DFT results

According to r2SCAN on HSE06 geometries, the (Ge_{Al} + Ge_{Al}) complex in corundum (aluminum(III) oxide) (charge -1, spin 1/2, about C1 symmetry, nucleus: O with 3 Al at 1.83 to 1.94 Å and 1 Ge at 2.05 Å, 2.05 Å from the atom with the most spin) (remark: this charge is never the stable one) has an electric quadrupole interaction constant eQV_zz/h of O-17 of 2.33 MHz and a site spin magnetisation (Voronoi-cell integration) of 0.126 electrons.
According to harmonic transition-state theory on r2SCAN+rVV10//rev-vdW-DF2, RuH2(PF3)4(ads) → RuH(PF3)4(ads) + H(ads) on Ru(0001) at a CO precoverage of 5.7 nm⁻² (1.59 nm² of surface per periodic cell) (remark: the same calculation in rev-vdW-DF2 missed its lab check on clean surfaces' barriers; it may split as it lands; may be too fast, as any rise to the separated fragments isn't counted) has a log10(kf/s⁻¹) at 200 °C of 12.0, a log10(kf/s⁻¹) at 300 °C of 12.2 and a log10(kf/s⁻¹) at 400 °C of 12.3.
According to ωB97M-V//r2SCAN+rVV10, the reaction La* + 3 Cl* + 2 HI(g) → La vacancy + LaClI2(g) + 2 HCl(g) at a top La atom (originally bonded to 8 Cl) on LaCl3 surface with (10-10) orientation (simulation cell with a 1.96 nm² cross-section parallel to the surface) (remark: r2SCAN+rVV10 missed its lab check on which materials etch) has a ΔE_rxn per atom removed (overall reaction) of 5.51 eV.
At the r2SCAN+rVV10 level, the ligand transfer F* + SiCl4 → Cl* + SiFCl3, which hands Cl to a top Ga atom (originally bonded to 5 F; already with 2 Cl in place of as many F) on GaF3(01-12) at its fivefold site (2.01 nm² cell) (remark: other bonds change too; the ligand ends on another atom) shows a ZPVE correction to ΔE_rxn (separated products relative to separated reactants) of 0.00 eV.
At the transition-state theory on r2SCAN+rVV10 level, the reaction Si-O + H2 → Si-H + H-O of one molecule with one Si-O bond in densified glassy SiO2 (one site chosen for a low-lying TS, d(Si–O) = 1.65 Å, ∠Si–O–Si = 124°, 4 O on the attacked Si, 2 Si on the leaving O) (remark: not checked against measurements; the glass is a bond-switching model; may be several orders of magnitude too high; no tunnelling or back reaction) shows a log10(k/s⁻¹) at 25 °C, with the molecule already next to the bond of -11.8 and a base-10 logarithm of the per-bond reaction rate in s⁻¹ under equilibrium with the gas phase (p = 1 bar, T = 25 °C) of -24.6.
According to HSE06-D3(BJ)//r2SCAN+rVV10, the reaction Al-N-H* + TiCl4 → Al-N-TiCl3* + HCl (next cycle's ligand exchange; following N-H* + AlMe3 → N-AlMe2* + CH4 and then N-AlMe2* + NH3 → N-AlMe(NH2)* + CH4 and then N-AlMe(NH2)* + NH3 → N-Al(NH2)2* + CH4; the grafted Al is bonded to one N and two NH2 of the surface) on β-phase Si3N4(0001) at coverages of 6.0 NH2 nm⁻² and 6.0 NH nm⁻² (calculated in a cell of 1.50 square nanometers) (remark: not checked against measurements) has an energy of adsorption of the unreacted species (exothermic taken as negative) of -2.29 eV, a ΔE_rxn (separated reactants → separated products) of -1.13 eV, a reaction energy from isolated reactants to adsorbed products (before desorption) of -1.45 eV and a gaseous product desorption energy of 0.33 eV.
At the DD-RSH-CAM level, the point defect N_{i} in Al8SbAs7 [No. 216] (alloy with ordered site occupancies) (remark: a lower state may be missing; a charge may not be stable; this method missed its lab check on levels) shows a FWHM at 300 K of the luminescence from hole capture by a centre of charge -1 of 0.37 eV.
According to LAK on r2SCAN geometries, an In atom (neighbours O at 2.02, 2.15, 2.15 and 2.61 Å; nearest metal Ga at 2.94 Å; 2.02 Å from the defect) with the most spin in its sphere at an O vacancy with one H 2.4 Å away (charge 0; as H on metal; the missing O was bonded to 2 In, 1 Ga and 1 Zn; the metals nearest to the vacant site are In at 2.0 Å, In at 2.1 Å, Ga at 2.2 Å, Zn at 2.5 Å and Zn at 3.6 Å) in amorphous InGaZnO_x (In/Ga/Zn molar ratio 1/3/2) (remark: a learned potential made the glass; this form is never the stable one in HSE06) has an atomic s spin population ρs in the PAW sphere of 0.155 electrons, a p-electron spin moment of the atom within its PAW sphere of 0.099 electrons and a d-projected spin population within the atomic PAW sphere of -0.002 electrons.